Computed values

rev-vdW-DF2 run on MnPtS4 (P2/m), sheet, 1 layer finished: mean NN distance = 2.351 angstrom, out-of-plane distance between the outermost atoms = 2.609 angstrom, lattice parameter a = 3.439 angstrom, lattice parameter b = 5.923 angstrom
DFT (PBEsol) run on In6SbAs5 (P31m) finished: mean atomic volume = 29 Å³ per atom
DFT (PBE) run on WSi2C3 (P3m1), B(C) defect (site 4 of 6), 1/24 substitution finished: lattice parameter a = 3.122 angstrom, c = 16.30 angstrom, mean distance between the dopant and its 4 nearest neighbours = 1.920 angstrom, relative variation of the volume per atom = 0.951 %
RPBE run on Si3CGe2 (P3m1), neutral V(Ge) defect (site 2 of 2), 24-atom simulation cell, with respect to the elemental phases (remark: doubtful: it includes the strain energy of another functional's geometry) finished: defect formation enthalpy ΔHf = 0.8 eV
DFT (PBEsol) run on Rb3Cr2Cl9 (P63/mmc), neutral Rb vacancy (12-fold site), 28-atom cell, from the pure elements finished: defect formation enthalpy ΔHf = 4.3 eV
SevenNet-l3i5 (machine-learned potential) run on GaBNSb (R3m) finished: mean atomic volume = 15 Å³ per atom
DFT-LDA run on In3Al2P3As2 (R3m), (11-20) face, 8.3 Å slab finished: computed lowest direct band-gap energy E_dir = 1.299 eV
r2SCAN meta-GGA run on Ge2SiN4 (I-42d), B(Si) defect, 1/4 substitution finished: net magnetic moment of the simulation cell (spin only) = 0.999 μ_B, maximum local spin moment = 0.097 μ_B
DFT (PBEsol) run on layered hexagonal aluminium nitride, (10-10) face, 8.6 Å slab finished: computed energy band gap = 1.9 eV; vs expt.: bulk AlN (P63mc): band gap 6.0 eV (direct)
DFT (PBE) run on TiNbSi4 (F222) finished: formation energy per atom = -0.6 eV per atom
r2SCAN meta-GGA run on KNaAg4S3 (Cm) (remark: doubtful: the gap is so narrow that the bands may be inverted) finished: me* = 0.20 mₑ
SevenNet-l3i5 (machine-learned potential) run on lithium niobite (LiNbO2), neutral V(O) defect, 32-atom simulation cell, with respect to the elemental phases finished: defect formation enthalpy ΔHf = 5.4 eV